Compound; Space group; Theory; Bandgap calculated with spin–orbit coupling (SOC) [eV]
MgNiSn₄; I4/mcm; r²SCAN; 0.00
LaMgAu₄Ga₂; R-3m; r²SCAN; 0.00
Au₃Sb; Pnma; HSE; 0.00
Ca₆Au₅Zn; Immm; r²SCAN; 0.00
Hf₁₅SiO₃₂; P1; HSE; 5.85
Hf2Co3Pt3; Pmmm; r²SCAN; 0.00
MgAgAu2; I4/mmm; r²SCAN; 0.00
Pt9InSb2; P4/mmm; r²SCAN; 0.00
SrMgNi8Sn4; I422; r²SCAN; 0.00
Ni5Rh5Ir2; C2/m; r²SCAN; 0.00
PbCrO₃; Pm-3m; r²SCAN+U; 0.00
W₂N₃; Cm; r²SCAN; 0.00
Cu₂Au₂Si; Fmm2; HSE; 0.00
SnBi2; C2/m; r²SCAN+rVV10; 0.00
CsPdPu₂S₄; Cmcm; r²SCAN; 0.00
LiBiSn₂Se₄; P2/m; HSE; 0.14
NbSiSb; P4/nmm; r²SCAN; 0.00
La₂Fe₂Sn₂C; C2/m; r²SCAN; 0.00
La₄SnTe₂Se; P2/m; HSE; 0.00
Hg₃Se₂S; Cc; HSE; 0.00
In₄Bi; C2/m; r²SCAN+rVV10; 0.00
Ba₂Pd₃SnSb₄; P-4m2; HSE; 0.00
Hf₂ZrCu; P4/mmm; r²SCAN; 0.00
Hf₃Al₅; Pmmm; r²SCAN; 0.00
Ba₂SnGeSe₅; Cmc2₁; HSE; 0.00
SrAg₄Bi₂; R-3m; HSE; 0.00
Ca2AuGa; P21/m; r²SCAN; 0.00
La2Au3Si; Fmmm; r²SCAN; 0.00
V12PtGa3; Pmmm; r²SCAN; 0.00
Ta₂CTeS; P3m1; HSE; 0.00
Mg₂RhAu₄; I4/mmm; r²SCAN; 0.00
La₂Y₃Sn₂; C2/m; r²SCAN; 0.00